First-principles data

(112) MoFe2B4 surface in Immm by PET-MAD, on structures that it relaxed and DFT didn't (remark: on (112), next to B, Fe and Mo) => energy of N2's fragments side by side by a learned potential, which relaxed the structures 0.09 eV
(121) LaMoO3 surface in Pnma by PET-MAD, on structures that it relaxed and DFT didn't (remark: on (121), next to La and Mo) => energy of N2's fragments side by side by a learned potential, which relaxed the structures -2.12 eV
(111) Ho4PdGa12 surface in Im-3m by PET-MAD, on structures that it relaxed and DFT didn't (remark: on (111), next to Ga and Ho) => energy of N2's fragments side by side by a learned potential, which relaxed the structures -0.35 eV